Formula	System	Theory	Remark	Shortest bond length O-Ta [Å]	Longest bond length O-Ta [Å]	Bond length O-Hf (to the adsorbate) [Å]
non-crystalline Ta2O5 carrying 4.7 OH per nm² of surface	surface O atom (bonded to 2 Ta, and to Hf of the adsorbate; 1.9 Å below the adsorbate-free surface's top heavy atom) beside the adsorbed product of the step O-H* + O-Hf(NMe2)3* → (O)2Hf(NMe2)2* + HNMe2 (earlier: Hf(NMe2)4 binds at O-H and loses NMe2 as HNMe2), adsorbed at a surface density of 0.79 × 10¹⁴ per cm²	r2SCAN+rVV10	one small patch, and a learned potential made the glass; the surface is metastable, as it has a lower form; the product may have lower forms	1.97	2.11	2.15